DFT results

clean Al(111), ordered monolayer of the phosphonic acid C11H25O3P (R-PO(OH)2 → RPO3H* + ½ H2, R = undecyl), 4.84 molecules/nm², 1 per cell by rev-vdW-DF2 (remark: this kind of calculation missed its lab check; such tilts were far too large) => tilt of the tails from the surface normal 35 degrees
TiO2 (anatase, (101) surface, no adsorbates), ordered monolayer of the phosphonic acid C11H26NO3P (R-PO(OH)2 → RPO3H* + H*, R = 11-aminoundecyl, H* on a surface anion), 2.58 molecules/nm², 1 per cell by rev-vdW-DF2 (remark: this kind of calculation missed its lab check; such tilts were far too large) => tilt of the tails from the surface normal 64 degrees
clean Ni(111), ordered monolayer of the carboxylic acid C13H26O2 (R-COOH → RCOO* + ½ H2, R = dodecyl), 4.81 molecules/nm², 1 per cell by rev-vdW-DF2 (remark: this kind of calculation missed its lab check; such tilts were far too large) => tilt of the tails from the surface normal 34 degrees